Simulation summary

## reaction Ir(MeCp)(chd)* → Ir(cyclo[CH2CHCHCHCHCH])(MeCp)* + H* on Ir(111), chd: 1,3-cyclohexadiene
harmonic transition-state theory on rev-vdW-DF2 results
remark: this method missed its lab check on barriers
log10(k_f/s⁻¹) at 200 °C: 8.9
log10(k_f/s⁻¹) at 300 °C: 9.8
log10(k_f/s⁻¹) at 400 °C: 10.4
log10 of the reverse rate constant in s⁻¹ at 300 °C, per site at unit coverages: -14.4
log10 of the reactive sticking probability at 300 °C: 0.0

## the reaction Ru(cyclo[C(CHCH3)CHCHCHCHCH])(chd)* → Ru(chd)* + cyclo[C(CHCH3)CHCHCHCHCH]* on Ru(0001), chd: 1,3-cyclohexadiene
harmonic transition-state theory on rev-vdW-DF2 results
remark: this method missed its lab check on barriers; close to its periodic image, so may depend on the cell's size; the barrier may be far too high, as the path may not begin at the reactant's lowest pose; no saddle, as the path falls straight to the products
log10(k_f/s⁻¹) at 200 °C: 8.6
log10(k_f/s⁻¹) at 300 °C: 9.3
log10(k_f/s⁻¹) at 400 °C: 9.9
log10 of the reverse rate constant in s⁻¹ at 300 °C, per site at unit coverages: 5.7

## reaction MoH(Cp)* → MoH* + (Cp)* on Mo/N-terminated β-Mo2N(001)
harmonic transition-state theory on optB88-vdW//rev-vdW-DF2 results
remark: the same calculation in rev-vdW-DF2 missed its lab check on barriers; only an estimate, as no saddle converged
log10(k_f/s⁻¹) at 200 °C: -2.7
log10(k_f/s⁻¹) at 300 °C: 0.0
log10(k_f/s⁻¹) at 400 °C: 1.9
log10 of the reverse rate constant in s⁻¹ at 300 °C, per site at unit coverages: 7.7

## reaction CN* → C* + N* on Si-terminated ZrSi2(021) (axes c < a < b)
harmonic transition-state theory on RPBE//rev-vdW-DF2 results
log10(k_f/s⁻¹) at 200 °C: -5.9
log10(k_f/s⁻¹) at 300 °C: -2.7
log10(k_f/s⁻¹) at 400 °C: -0.4
log10 of the reverse rate constant in s⁻¹ at 300 °C, per site at unit coverages: -7.7